Computed values

With HSE06, we obtain for Mo(Fe) (next to 3 Co and 9 Ni) in Ni9Co3Fe4 [R-3m, no. 166] (25% Mo-doped) a density of states within about 0.4 eV of the Fermi level of 0.335 states/eV per atom, a spin polarisation near the Fermi level of 22.16 %, a net spin moment of the cell of 20.54 μB and a largest spin moment on one atom of 3.485 μB.
Calculations on a vanadium atom occupying a W lattice site in WTaGeSi3 [P4mm, no. 99] (substitution level 1/4) with HSEsol+SOC yield a density of states within about 0.4 eV of the Fermi level of 0.213 states/eV per atom.
Calculations on neutral V(Pb) (6-fold site) in Pb2AsI [R3m, no. 160] (supercell of 28 atoms) with r²SCAN yield a density of states within about 0.4 eV of the Fermi level of 0.284 states/eV per atom.
With PBEsol, we obtain for Ga(Sn) (site 1 of 3) in Sn6Nb6Ca [P6/mmm, no. 191] (substitution level 1/12) a density of states within about 0.4 eV of the Fermi level of 0.610 states/eV per atom.
With r²SCAN, we obtain for As(Mg) in hexagonal magnesium diboride (substitution level 1/18) a density of states within about 0.4 eV of the Fermi level of 0.208 states/eV per atom.
Calculations on a neutral Zr vacancy in Y5Zr3N8 [R-3m] (32-atom cell) with LDA yield a density of states within about 0.4 eV of the Fermi level of 0.122 states/eV per atom.
With SCAN, we obtain for Ga(Ge) in CoHfGe [P4/nmm, no. 129] (substitution level 1/8) a density of states within about 0.4 eV of the Fermi level of 0.595 states/eV per atom.
Calculations on Hf substituting for Al in B2 CoAl [Pm-3m] (6.25% Hf) with HSE06 yield a density of states within about 0.4 eV of the Fermi level of 0.342 states/eV per atom.
Calculations on Zn2NiSc3 [P2/m, no. 10] with vdW-DF-cx yield a density of states within about 0.4 eV of the Fermi level of 0.766 states/eV per atom.
Calculations on O substituting for N (next to 3 Ca and 3 Nb) in Ca4HfNb3N8 [R-3m] (12.5% O) with optB86b-vdW yield a density of states within about 0.4 eV of the Fermi level of 0.335 states/eV per atom.
With r²SCAN+D3(BJ), we obtain for TaMo3Se6Te2 [P1] a density of states within about 0.4 eV of the Fermi level of 0.362 states/eV per atom.
With PBEsol, we obtain for Zn(Cu) (next to 2 Co, 6 Cu and 4 Ni) in Cu2NiCo [P2/m, no. 10] (25% Zn-doped) a density of states within about 0.4 eV of the Fermi level of 0.940 states/eV per atom, a spin polarisation near the Fermi level of -49.75 %, a net spin moment of the cell of 3.377 μB and a largest spin moment on one atom of 1.524 μB.
With PBEsol, we obtain for Si(Ge) in Cu3LaGe2 [P63/mmc, no. 194] (substitution level 1/12) a density of states within about 0.4 eV of the Fermi level of 0.399 states/eV per atom.
Calculations on Ca2Zn4GeSi3 [P-4m2] with HISS yield a density of states within about 0.4 eV of the Fermi level of 0.139 states/eV per atom.
Calculations on Si substituting for Ge (site 3 of 3) in UFe6Ge6 [P6/mmm] (16.7% Si) with HSE12s yield a density of states within about 0.4 eV of the Fermi level of 0.338 states/eV per atom, a spin polarisation near the Fermi level of -17.96 %, a net spin moment of the cell of 18.5 μB and a largest spin moment on one atom of 3.164 μB.
Calculations on W substituting for Ti in CrTi2Ge2 [P4/mbm] (1 in 12) with r²SCAN+SOC yield a density of states within about 0.4 eV of the Fermi level of 0.552 states/eV per atom.